First-principles data

One Ar atom in amorphous MgSiO3 (at one cell's bottleneck, in a ring of 5 Mg, 2 Si and 7 O atoms, centred 1.27 Å from the nearest atom of the undisturbed glass, closest contact Ar to O 2.48 Å) was studied in r2SCAN+rVV10 (remark: not checked against measurements; a learned potential made the glass; bonds of the glass change), where its bottleneck energy of the easiest permeation path through the glass, relative to the permeant in vacuum equals 2.74 eV, its E_a for diffusion (highest transition state on the easiest route through the glass vs. the most stable site) equals 2.80 eV and its zero-point energy (ZPE) correction to the energy barrier for permeation equals 0.03 eV.

the aqueous cleavage of the Al-O bond of Al(OH)2(H2O)-OSi(OH)3 (a cluster model of a silicate of Al) by oxalic acid (3 additional explicit water molecules, 1 M etchant, pathway in which the metal first binds the incoming group) was studied in PBE0-D3(BJ)/SMD//B3LYP-D4 (remark: this method missed its lab check; includes the metal's uptake of water; the metal may hold too few waters; forms with a further bridge, which can be much lower, were left out), where its Gibbs energy change ΔG for forming the prereaction complex from the separated reactants at 25 °C equals -34.5 kJ/mol and its Gibbs free energy of the first transition state (Al-O bond formation) relative to the separated reactants at 25 °C equals 0.0 kJ/mol.